The (112̄0) surface plane of rhombohedral Al₂AsGa₂P₃ in R3m (5.9 Å thick film) was studied in LDA, where its electron affinity χ equals 5.2 eV. Within SevenNet-0 (machine-learned potential), rhombohedral ordered PdSe₀.₂₅S₁.₇₅ in R3 is found to have an elastic-constant Debye temperature TD of 144.0 K. Within PBEsol, rhombohedral ordered PbS₀.₈Se₀.₂ in R3̄m is found to have a length of lattice vector a of 4.201 Å, a lattice constant c of 51.45 Å, a crystal density of 7.875 g/cc, a ⟨dNN⟩ of 2.962 Å and a shortest interatomic contact of 2.953 Å. Within r2SCAN, In_{Si} (site 1 of 4) in monoclinic C₄GeSi₄Sn in Cm (substitution level 1/12) is found to have an energy of substitution of 1.1 eV.